First-principles data

thermal ALD cycle MoOCl3 / purge / N2H4 / purge for Mo on Mo(110), doses: 10 Pa for 2 s then 100 Pa for 10 s, with 5 s purges / a mean-field microkinetic model on optB88-vdW//rev-vdW-DF2 (worse than guessing on published processes) (remark: this model missed its lab check; saturation is unsure, as dense layers rebuild the surface; no growth of Mo, with solid MoN favoured; that may be false, as this functional puts deposition too far uphill) / net growth per cycle (GPC) of Mo at 200 °C: 0.0057 atoms/nm² / net growth per cycle (GPC) of Mo at 300 °C: 0.069 atoms/nm² / net growth per cycle (GPC) of Mo at 400 °C: 0.082 atoms/nm²
thermal ALD cycle MoCl4 → purge → SiH3Cl → purge for Mo3Si on the Si-terminated (110) surface of Mo3Si, doses: 10 Pa for 2 s then 100 Pa for 10 s, with 5 s purges / a mean-field microkinetic model on optB88-vdW//rev-vdW-DF2 (worse than guessing on published processes) (remark: this model missed its lab check; some by-products' volatility is assumed; self-limited growth, off the film's composition) / net growth per cycle (GPC) of Mo at 100 °C: 3.1 atoms/nm² / net growth per cycle (GPC) of Si at 100 °C: 6.3 atoms/nm²
thermal AB-cycle ALD of MoSi2 (A = MoF6, B = SiH3Cl) on Si-terminated tetragonal MoSi2(112), doses: 10 Pa for 2 s then 100 Pa for 10 s, with 5 s purges / a mean-field microkinetic model on optB88-vdW//rev-vdW-DF2 (worse than guessing on published processes) (remark: this model missed its lab check; some by-products' volatility is assumed; saturation is unsure, as dense layers rebuild the surface; no growth of MoSi2; that may be false, as this functional puts deposition too far uphill; not yet steady) / net growth per cycle (GPC) of Mo at 100 °C: 0.00 atoms/nm² / net growth per cycle (GPC) of Si at 100 °C: -0.020 atoms/nm² / net growth per cycle (GPC) of Mo at 200 °C: 0.00 atoms/nm² / net growth per cycle (GPC) of Si at 200 °C: 0.00 atoms/nm²